Computed values

At the GGA-PBE level, a neutral La-on-Pt antisite (next to 4 Bi, 1 La and 3 Lu) in LuLaPt2Bi2 (R3m) (24-atom cell) shows a density of states within about 0.4 eV of the Fermi level of 0.354 states/eV per atom.